DFT-PBEsol run on Zr₂FeIr [P4/mmm, tetragonal] (remark: doubtful) finished: magnetocrystalline anisotropy (positive for an easy axis) = -0.064 meV/atom, magnetocrystalline anisotropy per volume (positive for an easy axis) = -0.616 MJ/m³
DFT-PBEsol run on Co₃Ni₅ [P4/mmm, tetragonal] (remark: doubtful) finished: magnetocrystalline anisotropy (positive for an easy axis) = 0.040 meV/atom, magnetocrystalline anisotropy per volume (positive for an easy axis) = 0.616 MJ/m³
DFT-PBEsol run on CoPt [P-3m1, trigonal] (remark: doubtful) finished: magnetocrystalline anisotropy (positive for an easy axis) = 0.075 meV/atom, magnetocrystalline anisotropy per volume (positive for an easy axis) = 0.916 MJ/m³ [lab value: CoPt (L1_0): magnetic anisotropy constant = 4.9 MJ/m³ (uniaxial Ku)]
DFT-PBEsol run on TiMnCoPt [Pmmm] (remark: doubtful) finished: magnetocrystalline anisotropy (positive for an easy axis) = 0.068 meV/atom, magnetocrystalline anisotropy per volume (positive for an easy axis) = 0.838 MJ/m³
DFT (LDA) run on RuFeZn₄ [Pmmm, orthorhombic] (remark: doubtful) finished: magnetocrystalline anisotropy (positive for an easy axis) = -0.130 meV/atom, magnetocrystalline anisotropy per volume (positive for an easy axis) = -1.679 MJ/m³
DFT-PBEsol run on FeCo2PtN [P4/mmm], +1% biaxial strain in the (001) plane (remark: doubtful) finished: magnetocrystalline anisotropy (positive for an easy axis) = -0.038 meV/atom, magnetocrystalline anisotropy per volume (positive for an easy axis) = -0.570 MJ/m³
DFT-PBEsol run on NbFeIrNi [Pmmm, orthorhombic], under biaxial strain of -1.5% in the (001) plane (remark: doubtful) finished: magnetocrystalline anisotropy (positive for an easy axis) = 0.055 meV/atom, magnetocrystalline anisotropy per volume (positive for an easy axis) = 0.686 MJ/m³
DFT-PBEsol run on L12 FePt₃, under biaxial strain of -1.6% in the (001) plane (remark: not the ground state; doubtful) finished: magnetocrystalline anisotropy (positive for an easy axis) = 0.221 meV/atom, magnetocrystalline anisotropy per volume (positive for an easy axis) = 2.503 MJ/m³, orbital moment of the most magnetic element = 0.079 μB [lab value: FePt3 (chemically disordered, Fm-3m): magnetic anisotropy constant = 0.006 MJ/m³ (film, uniaxial Ku, disordered by ion irradiation)]
DFT-PBEsol run on CoPt6Ni [P4/mmm] (remark: doubtful) finished: magnetocrystalline anisotropy (positive for an easy axis) = 0.006 meV/atom, magnetocrystalline anisotropy per volume (positive for an easy axis) = 0.072 MJ/m³
DFT-PBEsol run on Y₃FeAl₅ [P-62m, hexagonal] (remark: not the ground state; doubtful) finished: magnetocrystalline anisotropy (positive for an easy axis) = 0.037 meV/atom
DFT-PBEsol run on CoPt₄Ni₃ [I4/mmm, tetragonal], at p = 4.5 GPa (remark: doubtful) finished: magnetocrystalline anisotropy (positive for an easy axis) = 0.667 meV/atom, magnetocrystalline anisotropy per volume (positive for an easy axis) = 8.451 MJ/m³
DFT-PBEsol run on FeIr4In3 [P4/mmm], +2.4% biaxial strain in the (001) plane (remark: doubtful) finished: magnetocrystalline anisotropy (positive for an easy axis) = 0.099 meV/atom, magnetocrystalline anisotropy per volume (positive for an easy axis) = 0.995 MJ/m³